## Ga3Al2N4P (R3m, rhombohedral)
HSE12 results
density of states within about 0.2 eV of the Fermi level: 0.032 states/eV per atom

## Ta2Nb2CN (P3m1, trigonal)
LDA results
density of states within about 0.2 eV of the Fermi level: 0.392 states/eV per atom

## Mg2NiCu (Fm-3m, cubic)
r²SCAN results
density of states within about 0.2 eV of the Fermi level: 0.413 states/eV per atom
mean Fermi velocity: 8.023 10⁵ m/s
Drude plasma energy (mean over directions): 7.226 eV
resistivity times mean free path, ρλ (mean over directions): 8.038 10⁻¹⁶ Ω m²

## HfZrZn (P63/mmc, hexagonal), constrained to the HfZrAl lattice
r²SCAN+rVV10 results
density of states within about 0.2 eV of the Fermi level: 1.213 states/eV per atom

## Ca3CuAl3Sn2 (P-62m)
WC results
density of states within about 0.2 eV of the Fermi level: 0.297 states/eV per atom

## Ir2Si (Fm-3m, cubic)
GGA-PBEsol results
density of states within about 0.2 eV of the Fermi level: 0.825 states/eV per atom
mean Fermi velocity: 6.573 10⁵ m/s
shear modulus (Hill average): 74.59 GPa
Young's modulus (Hill average): 205.4 GPa
elastic constant C11: 474.0 GPa
elastic constant C12: 179.7 GPa

## MoCuZn (P4mm), on the lattice of MoIrZn
MS1 results
density of states within about 0.2 eV of the Fermi level: 0.429 states/eV per atom

## PtAgCu2 (P4mm, tetragonal), constrained to the NiAgCu2 lattice
HSE results
density of states within about 0.2 eV of the Fermi level: 0.239 states/eV per atom
mean Fermi velocity: 11.22 10⁵ m/s

## W2NbIr (Ama2, orthorhombic)
GGA-PBEsol results
density of states within about 0.2 eV of the Fermi level: 1.004 states/eV per atom
shear modulus (Hill average): 130.5 GPa
Young's modulus (Hill average): 341.8 GPa
Poisson's ratio (Hill average): 0.310
longitudinal speed of sound in a polycrystal: 5.248 km/s
transverse speed of sound in a polycrystal: 2.755 km/s

## Sc2IrPd (P4/mmm)
rMS-RPBEl results
density of states within about 0.2 eV of the Fermi level: 0.450 states/eV per atom
mean Fermi velocity: 5.887 10⁵ m/s

## V2WTa2 (R-3m)
HSE results
density of states within about 0.2 eV of the Fermi level: 1.087 states/eV per atom

## In3NPAs (P3m1), at 2 GPa
rev-vdW-DF2 results
density of states within about 0.2 eV of the Fermi level: 0.117 states/eV per atom

## IrAgCu3 (Cm), +3.6% biaxial strain in the (001) plane, other dimensions held
SOGGA11 results
density of states within about 0.2 eV of the Fermi level: 0.644 states/eV per atom
energy relative to the unstrained cell: 36.59 meV/atom
mean in-plane stress, positive in tension: 11.27 GPa

## Ag2CdGeS2Te2 (Fmm2, orthorhombic)
GGA-PBEsol results
density of states within about 0.2 eV of the Fermi level: 0.074 states/eV per atom

## HfZr2MoN4 (P3m1)
r²SCAN+SOC results
density of states within about 0.2 eV of the Fermi level: 0.516 states/eV per atom

## Rh2CdIn (P4/mmm)
optB88-vdW results
density of states within about 0.2 eV of the Fermi level: 0.378 states/eV per atom
mean Fermi velocity: 5.414 10⁵ m/s

## CaMgZn2Al (I-4m2, tetragonal), +0.75% (001) biaxial strain
SOGGA results
density of states within about 0.2 eV of the Fermi level: 0.486 states/eV per atom
energy relative to the unstrained cell: 0.479 meV/atom
mean in-plane stress, positive in tension: 0.594 GPa

## MgAl (P4/mmm)
GGA-PBEsol results
density of states within about 0.2 eV of the Fermi level: 0.402 states/eV per atom
mean Fermi velocity: 11.76 10⁵ m/s

## LaScPt2Zn (I-4m2, tetragonal), (001) biaxial strain, ε∥ = +3%, ε⊥ = 0
r²SCAN results
density of states within about 0.2 eV of the Fermi level: 0.725 states/eV per atom
energy relative to the unstrained cell: 24.64 meV/atom
mean in-plane stress, positive in tension: 5.866 GPa

## Si3CSn2 (Imm2, orthorhombic), +1.5% (100) biaxial strain
mBEEF results
density of states within about 0.2 eV of the Fermi level: 0.142 states/eV per atom

## ordered Ta0.5Nb1.5Se (P4mm, tetragonal), -3% (001) biaxial strain
TPSS results
density of states within about 0.2 eV of the Fermi level: 0.756 states/eV per atom

## La6MnZnN2 (I4/mmm)
LDA results
density of states within about 0.2 eV of the Fermi level: 0.996 states/eV per atom
spin polarisation near the Fermi level: -9.42 %
largest spin moment on one atom: 3.489 μB

## TaZn3 (Pm-3m)
GGA-PBEsol results
density of states within about 0.2 eV of the Fermi level: 0.312 states/eV per atom
mean Fermi velocity: 5.976 10⁵ m/s
Drude plasma energy (mean over directions): 4.796 eV
resistivity times mean free path, ρλ (mean over directions): 14.77 10⁻¹⁶ Ω m²

## MgAgZn2 (I-4m2, tetragonal)
WC results
density of states within about 0.2 eV of the Fermi level: 0.246 states/eV per atom
mean Fermi velocity: 10.61 10⁵ m/s

## CdSnSe (P3m1, trigonal)
r²SCAN results
density of states within about 0.2 eV of the Fermi level: 0.319 states/eV per atom
mean Fermi velocity: 7.615 10⁵ m/s

## BaSrCuZn (R3m, rhombohedral), constrained to the BaSrPtZn lattice
HSE results
density of states within about 0.2 eV of the Fermi level: 0.681 states/eV per atom

## CrB-type NbB
r²SCAN-L results
density of states within about 0.2 eV of the Fermi level: 0.245 states/eV per atom
mean Fermi velocity: 5.756 10⁵ m/s

## Rh3NiGa2 (P-3m1, trigonal), +0.75% [0001]/[11-20] shear strain
rVV10 results
density of states within about 0.2 eV of the Fermi level: 0.831 states/eV per atom
spin polarisation near the Fermi level: -41.24 %
largest spin moment on one atom: 0.668 μB

## HfNiBi (F-43m, cubic), -3% (110) biaxial strain
GGA-PBEsol results
density of states within about 0.2 eV of the Fermi level: 0.558 states/eV per atom
mean Fermi velocity: 4.837 10⁵ m/s
energy relative to the unstrained cell: 19.72 meV/atom
mean in-plane stress, positive in tension: -5.702 GPa

## LaPd2Au4 (I4/mmm), on the lattice of SrPd2Au4
r²SCAN results
density of states within about 0.2 eV of the Fermi level: 0.367 states/eV per atom

## WSi2C3 (P3m1)
vdW-DF results
density of states within about 0.2 eV of the Fermi level: 0.273 states/eV per atom

## Ag2Au (I4/mmm)
GGA-PBEsol results
density of states within about 0.2 eV of the Fermi level: 0.284 states/eV per atom
mean Fermi velocity: 11.57 10⁵ m/s